First-principles data

We ran PBEsol+DMFT on the (11-20) surface of VWAl (P3m1) (4.3 Å film) and found that its maximum long-time d-shell magnetic moment in the paramagnetic phase is 0.338 Bohr magnetons, its max. instantaneous d moment is 1.932 Bohr magnetons and its quasiparticle mass renormalisation is 1.206.
We ran HSE06+D3(BJ) on the neutral point defect S_Se in AlPS2Se2 (P222, #16) (24-atom cell) and found that its computed max. energy gap near EF is 2.607 eV and its computed HOMO-LUMO energy gap ΔEHL is 2.607 eV.
When Cu2CoSiO5 (C2/m) is calculated with HSE06 (remark: doubtful), the computed band gap is 1.27 eV.
When the neutral point defect V_Cu (next to 8 Cu and 4 Pd) in RhPdCu6 (P4/mmm, #123) (32-atom cell, from the pure elements) is calculated with SG4 (remark: doubtful: it includes the strain energy of another functional's geometry), the defect formation enthalpy ΔHf is 1.46 eV.